First-principles data

With LDA, we obtain for TaNbSi₃C₅ in P3m1 a mean density of states in a window of roughly ±0.4 eV centred on E_F of 0.340 states/eV per atom.
Calculations on the (110) surface of BaInTaO5 in C2/c (11.0 Å film) with vdW-DF3-opt1 yield an E_vac − E_CBM of 2.86 eV.
With AM05, we obtain for Ba2PbBr3I3 in P-62m a volume of 35.1 Å³/atom.
Calculations on CaYPTe in R3m with MACE-MPA-0 (machine-learned potential) yield a volume of 27.4 Å³/atom.
With LDA, we obtain for the (110) surface of Cu7Al3 in C2/m (10.7 Å film) (remark: doubtful: it includes the strain energy of another functional's geometry) a surface energy γ of 1.92 J m-2.
Calculations on intermetallic Ru₃CoRh₂Al₆ in Cmmm with PBEsol (remark: doubtful: it relaxed to a cell whose proportions differ from the given one's by over 8%) yield an incompressibility of 211 GPa.
Calculations on Ti2TaNbC4 in P4mm with r2SCAN yield a mean density of states in a window of roughly ±0.4 eV centred on E_F of 0.263 states/eV per atom.
With r2SCAN+D3(BJ)-ATM, we obtain for indium gallium arsenide (InGa₂As₃) in C2 a volume of 24.3 Å³/atom.